With GGA-PBEsol, we obtain for Ru2CoNiAl4 [P4mm] a lowest optical-branch frequency at the BZ center (negative for an imaginary mode) of 112.8 cm-1.
With PET-MAD-S 1.6 (machine-learned potential), we obtain for Cd3Hg2S4Se [Imm2] a lowest optical-branch frequency at the BZ center (negative for an imaginary mode) of -103.4 cm-1.
Calculations on RhPtAl2 [Fm-3m] with GGA-PBEsol yield a lowest optical-branch frequency at the BZ center (negative for an imaginary mode) of 126.0 cm-1.
Calculations on V2Ni [I4/mcm] with PET-OMat-S (machine-learned potential) yield a lowest optical-branch frequency at the BZ center (negative for an imaginary mode) of 148.9 cm-1.
With MACE-MPA-0 (machine-learned potential), we obtain for La2MnCuSi4 [Amm2] a lowest optical-branch frequency at the BZ center (negative for an imaginary mode) of 56.00 cm-1.
With MACE-MPA-0 (machine-learned potential), we obtain for In2MnZr2S6 [C2/m] a lowest optical-branch frequency at the BZ center (negative for an imaginary mode) of 29.48 cm-1.
With PBEsol+D3(BJ), we obtain for CdHgSSe [P3m1] (biaxial ε∥ = -1.6%, (0001) plane) a lowest optical-branch frequency at the BZ center (negative for an imaginary mode) of 18.00 cm-1.
With MACE-MPA-0 (machine-learned potential), we obtain for Sr2AuAsO6 [C2/m] a lowest optical-branch frequency at the BZ center (negative for an imaginary mode) of 102.2 cm-1.